## Mn-Rh-Al compound MnRh$_6$Al$_5$ (space group Cmmm)
HSE12s results
density of states within about 0.4 eV of the Fermi energy: 0.130 states/eV per atom
near-E$_F$ spin polarization: 9.81 %
maximum local spin moment: 4.396 Bohr magnetons

## ordered Hf$_{0.625}$Ti$_{0.375}$C (space group Cm), chlorine substituting for carbon (Cl$_{\mathrm{C}}$) (site 4 of 8), 1 out of 24
HISS results
density of states within about 0.4 eV of the Fermi energy: 0.116 states/eV per atom

## Mg-Ga-Sn compound Mg$_6$GaSn (space group P4/mmm), neutral gallium antisite on the magnesium site (Ga$_{\mathrm{Mg}}$) (next to 8 Mg and 4 Sn), cell size N$_{atoms}$ = 32
PBEsol results
density of states within about 0.4 eV of the Fermi energy: 0.384 states/eV per atom

## La2TiIr4Ge3 (space group C222), Mn substituting for Ir (site 1 of 3), 1 in 12
TM results
density of states within about 0.4 eV of the Fermi energy: 0.699 states/eV per atom
near-E$_F$ spin polarization: -2.88 %
cell spin magnetic moment: 2.501 Bohr magnetons
maximum local spin moment: 2.848 Bohr magnetons

## Ti$_4$SnSiN$_2$ (space group P$\bar{6}$m2), neutral silicon antisite on the tin site (Si$_{\mathrm{Sn}}$), cell size N$_{atoms}$ = 32
HSE06 results
density of states within about 0.4 eV of the Fermi energy: 0.434 states/eV per atom

## Sr2Pd4As3 (space group C2)
PBEsol results
density of states within about 0.4 eV of the Fermi energy: 0.426 states/eV per atom

## Ba2SrTaO6 (space group P21/c), F substituting for O (site 2 of 3), 1 in 24
HSE06 results
density of states within about 0.4 eV of the Fermi energy: 0.530 states/eV per atom

## WP2 (space group C2/m)
rev-vdW-DF2 results
density of states within about 0.4 eV of the Fermi energy: 0.333 states/eV per atom

## vanadium indium aluminum carbide (V$_4$InAlC$_2$) (space group P$\bar{6}$m2), gallium substituting for indium (Ga$_{\mathrm{In}}$), 1 out of 4
PBEsol results
density of states within about 0.4 eV of the Fermi energy: 0.590 states/eV per atom

## silver indium tin antimonide (Ag$_4$InSnSb$_2$) (space group Pmm2)
OFR2 results
density of states within about 0.4 eV of the Fermi energy: 0.384 states/eV per atom

## Au2Ag7InSn2 (space group P3m1)
r²SCAN results
density of states within about 0.4 eV of the Fermi energy: 0.294 states/eV per atom

## ZrPd2Sb (space group P63/mmc), neutral Pd vacancy, 32-atom cell
r2SCAN+SOC results
density of states within about 0.4 eV of the Fermi energy: 0.469 states/eV per atom

## Hf-Pd-Ga compound Hf$_4$PdGa (space group P4/mcc), nickel substituting for palladium (Ni$_{\mathrm{Pd}}$), 1 out of 4
PBEsol results
density of states within about 0.4 eV of the Fermi energy: 1.066 states/eV per atom

## Ti-Ag compound Ti$_3$Ag$_4$ (space group I4/mmm)
r²SCAN results
density of states within about 0.4 eV of the Fermi energy: 0.559 states/eV per atom
near-E$_F$ spin polarization: 5.87 %
maximum local spin moment: 0.743 Bohr magnetons

## hafnium tantalum niobium carbide (Hf$_3$Ta$_3$NbC$_7$) (space group P1), neutral hafnium vacancy (V$_{\mathrm{Hf}}$) (site 3 of 3), cell size N$_{atoms}$ = 28
HSE06 results
density of states within about 0.4 eV of the Fermi energy: 0.175 states/eV per atom

## hafnium titanium bismuth phosphide (Hf$_3$TiBi$_2$P$_2$) (space group P3m1)
LDA results
density of states within about 0.4 eV of the Fermi energy: 0.374 states/eV per atom

## molybdenum phosphide (space group P3m1), niobium substituting for molybdenum (Nb$_{\mathrm{Mo}}$), 1 out of 18
HSE06 results
density of states within about 0.4 eV of the Fermi energy: 0.333 states/eV per atom

## Ca-Mn-Al compound CaMn$_4$Al$_8$ (space group I4/mmm)
LDA results
remark: not the ground state; doubtful
density of states within about 0.4 eV of the Fermi energy: 0.756 states/eV per atom

## TaMoIr2 (space group P4/mmm), neutral Ir vacancy, 32-atom cell
r²SCAN results
density of states within about 0.4 eV of the Fermi energy: 0.727 states/eV per atom

## Mg-La-Sn compound MgLa$_2$Sn$_8$ (space group Cmmm)
AM05 results
density of states within about 0.4 eV of the Fermi energy: 0.543 states/eV per atom

## Nb5MoC3N3 (space group P3m1), neutral N vacancy (site 3 of 3), 48-atom cell
PBEsol results
density of states within about 0.4 eV of the Fermi energy: 0.382 states/eV per atom

## LaCoGeN (space group P4/nmm)
PBEsol results
density of states within about 0.4 eV of the Fermi energy: 0.490 states/eV per atom

## PbSnTe2 (space group Pmma), neutral Pb-on-Te antisite (next to 4 Pb and 2 Sn), 32-atom cell
r²SCAN results
density of states within about 0.4 eV of the Fermi energy: 0.248 states/eV per atom

## Sr3Ga8 (space group C2/m), Si substituting for Ga (site 2 of 4), 1 in 24
PBEsol results
density of states within about 0.4 eV of the Fermi energy: 0.359 states/eV per atom